First-principles data

r2SCAN gives the Sr2CaP4 (010) surface (Fdd2, No. 43) an ionization energy of 3.39 eV.

r²SCAN+U gives SrCu3Hf4O12 (Im-3) a theoretical density of 8.41 g cm⁻³ and an energy above the convex hull of competing phases of 40 meV atom⁻¹.

a photovoltaic cell's simulation (drift-diffusion, with HSE06's gap and AMSET on r²SCAN's bands) gives AsSe2 (P21, No. 4) a η_cell under solar irradiation of 13.7 %, a FF (solar illumination) of 75 %, a short-circuit current density Jsc normalized to solar irradiance of 287 mA/W and a Voc (solar illumination) of 0.64 V.

r2SCAN gives Ni2HfSi (Pnma) a theoretical density of 10.10 g cm⁻³, an energy above the convex hull of competing phases of 47 meV atom⁻¹, an atomisation energy per atom of 5.86 eV per atom and a Fermi-level density of states of 0.44 per eV per atom.

r2SCAN predicts that Pt5SiSb (P4/mmm, No. 123) has an E_f of -0.44 eV per atom.

r2SCAN gives CrMnB3 (Cmcm, No. 63) (remark: the magnetic order is undecided) a largest atom-resolved magnetic moment of 2.33 Bohr magnetons, a saturation magnetization of 0.00 T, an abs((N_↑ − N_↓)/(N_↑ + N_↓)) at EF of 0.00 % and a magnetic energy difference ΔE = E_other − EFM (lowest-energy other order) of -40 meV per magnetic atom.

HSE06 predicts that ZnIn2SnO6 (R3, No. 146) has a calculated minimum direct band gap of 3.00 eV.

r2SCAN predicts that full-Heusler Ru2TiGe has a shear modulus G of 133 GPa and a Young's modulus of 339 GPa.